Simulation summary

Task: estimate the LDA result for AlGa7TeSe7 (space group P3m1) (remark: doubtful: it includes the strain energy of another functional's geometry).
Answer: ΔE_f -0.53 eV per atom

Task: estimate the SOGGA result for PbAgTeF (space group P4/nmm).
Answer: ΔE_f -0.95 eV per atom

Q: What does optB88-vdW give for Co5Al4 (space group I4/mmm) (remark: doubtful: it includes the strain energy of another functional's geometry)?
A: The ΔE_f is -0.30 eV per atom.

Task: estimate the MACE-MPA-0 (machine-learned potential) result for LaSnO2Br (space group Fmm2).
Answer: ΔE_f -2.45 eV per atom